cyclo[C(CHC)CHCHCHCH] adsorbed on Ru(0001) precovered with 3.9 O per nm² (1.02 nm² cell) was studied in rev-vdW-DF2 (remark: the layer rearranges into a higher form than its reference, and a lower one may exist), where its net Bader charge on the adsorbate equals -0.71 e, its work function change on adsorption equals -0.71 eV and its highest harmonic wavenumber of the adsorbate equals 3119 cm-1.